Simulation summary

[PBE+D3(BJ)] BiSbSeTe₂, free-standing 2D crystal: lattice constant a = 4.210 Å, average nearest-neighbor distance = 3.005 Å, thickness d from the bottommost to the topmost atom = 7.176 Å
[PBE+D3(BJ)] Ga₂TeSe, free-standing 2D crystal, bilayer, parallel stacking, Te over Ga: lattice constant a = 3.935 Å, average nearest-neighbor distance = 2.518 Å, thickness d from the bottommost to the topmost atom = 13.04 Å, distance between the centres of the two layers = 8.129 Å
[PBE+D3(BJ)] NbNBr, free-standing 2D crystal: lattice constant a = 3.292 Å, average nearest-neighbor distance = 2.283 Å, thickness d from the bottommost to the topmost atom = 2.753 Å
[PBE+D3(BJ)] InS (indium monosulfide), free-standing 2D crystal, double layer, 180° relative rotation, S facing a hollow of the other layer: lattice constant a = 3.880 Å, average nearest-neighbor distance = 2.537 Å, thickness d from the bottommost to the topmost atom = 13.20 Å, distance between the centres of the two layers = 8.014 Å
[r²SCAN] Zr₆AlSn in Pm3̄, cubic: lattice constant a = 5.591 Å, density ρ = 6.585 g cm⁻³, average nearest-neighbor distance = 2.847 Å, mean interatomic distance between zirconium and its 14 nearest neighbouring atoms = 3.249 Å
[PBE+D3(BJ)] AsSbSe₂Te, free-standing 2D crystal, 2L, θ = 180°, Se atop Te: lattice constant a = 3.961 Å, average nearest-neighbor distance = 2.773 Å, thickness d from the bottommost to the topmost atom = 16.54 Å, distance between the centres of the two layers = 9.577 Å
[r²SCAN] Sn₂S₃Te in C2, monoclinic: lattice constant a = 11.60 Å, b = 6.010 Å, cell length c = 6.325 Å, density ρ = 3.958 g cm⁻³, average nearest-neighbor distance = 2.473 Å, angle between the a and c axes of the conventional cell = 118.6 degrees
[r²SCAN] TaW₃ in R3̄m, rhombohedral: lattice constant a = 9.028 Å, cell length c = 2.772 Å, density ρ = 18.65 g cm⁻³, average nearest-neighbor distance = 2.765 Å, mean interatomic distance between tantalum and its 8 nearest neighbouring atoms = 2.767 Å
[PBE+D3(BJ)] BiSbSTe2, sheet: lattice constant a = 4.167 Å, average nearest-neighbor distance = 2.958 Å, thickness d from the bottommost to the topmost atom = 6.962 Å
[r²SCAN] SnPbSeTe in P4/mmm, tetragonal: lattice constant a = 4.466 Å, cell length c = 6.278 Å, density ρ = 7.062 g cm⁻³, average nearest-neighbor distance = 3.139 Å, mean interatomic distance between tellurium and its 6 nearest neighbouring atoms = 3.151 Å
[PBE+D3(BJ)] In₂S₃ (indium(III) sulfide), free-standing 2D crystal: lattice constant a = 3.803 Å, average nearest-neighbor distance = 2.584 Å, thickness d from the bottommost to the topmost atom = 6.053 Å
[PBE+D3(BJ)] BiSbTe₃, free-standing 2D crystal, bilayer, 180° twist, Te above subsurface Te: lattice constant a = 4.294 Å, average nearest-neighbor distance = 3.054 Å, thickness d from the bottommost to the topmost atom = 17.79 Å, distance between the centres of the two layers = 10.29 Å
[rev-vdW-DF2] FeBr2, sheet, two layers, parallel, Br over a deeper Br: lattice constant a = 3.671 Å, average nearest-neighbor distance = 2.602 Å, thickness d from the bottommost to the topmost atom = 9.267 Å, distance between the centres of the two layers = 6.247 Å
[GGA-PBEsol] SrSO₃ (strontium sulfite) in P2₁/m, monoclinic: lattice constant a = 4.403 Å, b = 5.250 Å, cell length c = 6.255 Å, density ρ = 4.006 g cm⁻³, average nearest-neighbor distance = 1.753 Å, angle between the a and c axes of the conventional cell = 106.0 degrees [observed: SrSO3 (orthorhombic): density = 3.9 g/cm³]
[GGA-PBEsol] siderite (ferrous carbonate): lattice constant a = 4.674 Å, cell length c = 14.89 Å, density ρ = 4.098 g cm⁻³, average nearest-neighbor distance = 1.455 Å, mean interatomic distance between iron and its 6 nearest neighbouring atoms = 2.110 Å [observed: a = 4.68, c = 15.26 Å (siderite), density = 3.85 g/cm³ (siderite)]
[PBE+D3(BJ)] VAsBr, free-standing 2D crystal, double layer, 180° relative rotation, As facing a hollow of the other layer: lattice constant a = 3.317 Å, average nearest-neighbor distance = 2.506 Å, thickness d from the bottommost to the topmost atom = 9.448 Å, distance between the centres of the two layers = 6.163 Å
[GGA-PBEsol] MoRe₃ in P6̄m2, hexagonal: lattice constant a = 2.754 Å, cell length c = 8.998 Å, density ρ = 18.39 g cm⁻³, average nearest-neighbor distance = 2.726 Å, mean interatomic distance between molybdenum and its 12 nearest neighbouring atoms = 2.774 Å
[PBE+D3(BJ)] Zn₂PI, free-standing 2D crystal, two monolayers in the same orientation, iodine above iodine: lattice constant a = 4.029 Å, average nearest-neighbor distance = 2.403 Å, thickness d from the bottommost to the topmost atom = 10.84 Å, distance between the centres of the two layers = 7.023 Å
[GGA-PBE] Ga₂AsP in P4̄m2, tetragonal: lattice constant a = 3.977 Å, cell length c = 11.24 Å, density ρ = 4.581 g cm⁻³, average nearest-neighbor distance = 2.428 Å, mean interatomic distance between gallium and its 4 nearest neighbouring atoms = 2.436 Å
[GGA-PBEsol] Zr₂CN in P6̄m2, hexagonal: lattice constant a = 3.214 Å, cell length c = 10.98 Å, density ρ = 7.051 g cm⁻³, average nearest-neighbor distance = 2.283 Å, mean interatomic distance between zirconium and its 6 nearest neighbouring atoms = 2.308 Å
[GGA-PBE] Cu₄TiS₄ in I4̄2m, tetragonal: lattice constant a = 5.466 Å, cell length c = 10.68 Å, density ρ = 4.478 g cm⁻³, average nearest-neighbor distance = 2.326 Å, mean interatomic distance between copper and its 4 nearest neighbouring atoms = 2.350 Å
[rev-vdW-DF2] MgSiS₃, free-standing 2D crystal, two monolayers in the same orientation, sulfur above sulfur: lattice constant a = 3.445 Å, average nearest-neighbor distance = 2.376 Å, thickness d from the bottommost to the topmost atom = 15.59 Å, distance between the centres of the two layers = 9.558 Å
[r2SCAN+D3(BJ)] BiSbSe₂Te, free-standing 2D crystal, bilayer, parallel stacking, Se over Te: lattice constant a = 4.164 Å, average nearest-neighbor distance = 2.898 Å, thickness d from the bottommost to the topmost atom = 17.10 Å, distance between the centres of the two layers = 9.905 Å
[GGA-PBEsol] Mg2STe in R3m: lattice constant a = 4.256 Å, cell length c = 21.07 Å, density ρ = 3.139 g cm⁻³, average nearest-neighbor distance = 2.535 Å, mean interatomic distance between tellurium and its 4 nearest neighbouring atoms = 2.731 Å